DFT results

Formula  Symmetry  Case  Method  Remark  EA [eV]
LaCu2InO4  No. 164  (11-20) surface, film 7.2 angstroms in thickness  r2SCAN meta-GGA  -  3.2
Fr2PdH6  Fm-3m  (110) surface, 9.6 Å film  GGA-PBEsol  -  1.7
Ba2Cu2Cd2S5  No. 12  (100) surface, film 6.6 angstroms in thickness  HISS+SOC  -  1.9
Rb2O  No. 166  (11-20) surface, film 8.3 angstroms in thickness  MGGAC  -  1.0
Cs2LuAgF6  No. 225  (110) surface, film 12.9 angstroms in thickness  N12-SX  -  2.7
TiGeO4  I-4m2  (100) surface, 5.6 Å film  r2SCAN meta-GGA  -  4.4
HfPt4S2Se8  No. 8  nanosheet, 2L  rVV10  doubtful  5.1
Sr4CaO5  No. 87  (110) surface, film 16.9 angstroms in thickness  HSE06 hybrid DFT  -  0.9
Ba2Zn2SiSn  No. 187  (11-20) surface, film 9.0 angstroms in thickness  HISS  -  2.9
Li2S  No. 194  (11-20) surface, film 9.7 angstroms in thickness  GGA-PBEsol  -  1.9
Sn3GeSi2  No. 8  (010) surface, H-capped slab of thickness 8.5 Å  rMS-RPBEl  -  3.3
ScAgTe2  No. 164  (10-10) surface, film 10.8 angstroms in thickness  r2SCAN+D3(BJ)-ATM  -  4.6
HgZnSSe  No. 17  (110) surface, film 8.1 angstroms in thickness  HISS  -  4.0
SiTe  No. 36  nanosheet, 3L  r2SCAN+D3(BJ)  -  3.9
RhAsS  No. 198  (001) surface, film 14.4 angstroms in thickness  GGA-PBEsol  -  4.8
NiSe2  No. 164  nanosheet, thickness 1 layer  DFT-LDA  -  4.8